Simulation summary

| Crystal | Space group | Case | Theory | Calculated energy gap [eV] |
|---|---|---|---|---|
| cubic perovskite YAlO3 | Pm-3m | - | HSE06@PBE | 4.67 |
| barium calcium zirconium oxide (BaCaZr2O6) | #121 | fixed BaSrZr2O6 cell | HSE06@PBE | 5.42 |